First-principles data

Task: estimate the optB86b-vdW on r²SCAN geometries result for a chromium dopant on an aluminum site in scandium trialuminide (space group Pm-3m).
Answer: magnetic moment of Cr 3.00 μB